formula  symmetry  functional  result
CaY5Ag6 intermetallic  Cmmm  DFT (r2SCAN)  E_f -0.32 eV/atom
HfIr4Sn6 intermetallic  I-42m  DFT (r2SCAN)  Im ε_inter at ħω = 3 eV 18; Im ε_inter at ħω = 5 eV 13
Bi2Cu2ScO4S2  I4/mmm  r2SCAN+rVV10  Im ε_inter at ħω = 0.5 eV 11; Im ε_inter at ħω = 0.75 eV 1.0; Im ε_inter at ħω = 1 eV 0.33; Im ε_inter at ħω = 1.25 eV 0.76; Im ε_inter at ħω = 1.5 eV 2.8; Im ε_inter at ħω = 2 eV 0.82
LaRhGeSi2  I4mm  DFT (r2SCAN)  L* (CIELAB colour) 77; redness (a*) 3; b* 1; C* value in CIELAB color space 3
silver technetium chloride (AgTcCl4)  P-1  r2SCAN+rVV10  Bader volume averaged over Ag sites 19.9 Å3; Bader volume averaged over Tc sites 14.5 Å3; Bader volume averaged over Cl sites 26.2 Å3
CuAu2PS4  P1  r2SCAN shifted to the HSE06 gap  principal refractive index at 589 nm (axis inclined 7° to c) 3.04; 589 nm refractive index along an indicatrix axis inclined at 31° to b 3.13; 589 nm refractive index along an indicatrix axis inclined at 45° to a 3.23
actinium protactinium plutonium nitride (Ac2PaPuN6)  P21/c  DFT (r2SCAN)  volume per atom 15.8 A^3/atom
potassium iron fluoride (K3FeF6)  Fm-3m  r2SCAN+U  K 3p orbital occupancy per atom 6.0; band center ε_3p − E_VBM of occupied K states -10.79 eV; Fe 3d orbital occupancy per atom 5.5; band center ε_3d − E_VBM of occupied Fe states -4.90 eV; F 2p orbital occupancy per atom 5.8; band center ε_2p − E_VBM of occupied F states -1.99 eV
Ba2Pd7 intermetallic  R-3m  DFT (r2SCAN)  intensity reflection coefficient at 450 nm 50 %; intensity reflection coefficient at 550 nm 53 %; intensity reflection coefficient at 633 nm 51 %; intensity reflection coefficient at 650 nm 52 %
MgAgBi intermetallic  R3m  r2SCAN+rVV10  volume per atom 24.3 A^3/atom
LaFeCo2 intermetallic  R-3m  DFT (r2SCAN)  magnetization M 0.00 μB per atom
Sr5As2OSe  Cmc21  r2SCAN+rVV10  elastic constant C11 89.5 GPa; elastic constant C12 33.8 GPa; elastic constant C13 34.9 GPa; elastic constant C22 55.6 GPa; elastic constant C23 24.8 GPa; elastic constant C33 51.0 GPa